First-principles data

compound	case	method	bond length d_Ge–O in the product for the bond formed in the reaction [angstrom]	bond length d_Ge–H in the product for the bond formed in the reaction [angstrom]
H-Ge(111) surface with each top Ge atom singly terminated	etch step (*Ge)3Ge(OCH3) + H2O(g) → (*Ge)2Ge(OCH3)(OH) + *GeH (H2O breaking the Ge-Ge back bond), 1.25 nm² cell	r2SCAN+rVV10	1.81	1.54